compound  system  method  remark  initial-state contribution to the Zn 1s binding energy shift from the average over Zn atoms in the defect-free film [eV]  initial-state Zn 1s core-level binding energy shift relative to the same atom in the defect-free structure [eV]
underdense amorphous InGaZnO4 of density 5.53 g/cm³  Zn atom (bonded to 3 O and 1 H; to 4 O without the defect; 1.78 Å from the defect) at an O vacancy holding two H (charge 0; as two H on metals; the missing O was bonded to 2 In, 1 Ga and 1 Zn; nearest metals Ga at 1.7 Å, Zn at 2.1 Å, In at 2.5 Å, In at 2.8 Å and Ga at 2.9 Å)  DFT-r2SCAN  not checked against measurements; a learned potential made the glass; with the core hole its sign may differ  0.62  0.59